Calculated properties

According to DFT-r2SCAN, the vacancy-type Frank partial dislocation in AlP in F-43m, #216 (Burgers vector 1/3⟨111⟩, line along ⟨110⟩, fault plane (111), lowest core structure found, dipole array with cores 19 Å apart) (remark: not checked against measurements) has a d_min(Al-P) at the P core of 2.27 Å, a d_max(Al–P) at the P core of 2.81 Å, a length of the shortest phosphorus-phosphorus bond at the P core of 2.18 Å and a length of the most extended phosphorus–phosphorus bond at the phosphorus core of 2.26 Å.